Crystal; Symmetry; Case; Method; Remark; Average in-plane stress (tensile positive) [GPa]
Cr3 Ge1; Fm-3m; (111)-plane biaxial strain: -0.5%; DFT-r2SCAN; -; -1.115
Co2 Ge1 Mn1; Fm-3m; (001)-plane biaxial strain: +3%; DFT-r2SCAN; -; 8.074
Al1 Mn1 Pt2; Cmmm; (010)-plane biaxial strain: +2%; DFT-PBEsol; not the ground state; 3.847
Mn2 Rh3 Sb1; P-3m1; +3% biaxial strain parallel to (0001), zero out-of-plane strain; DFT-PBEsol; -; 11.47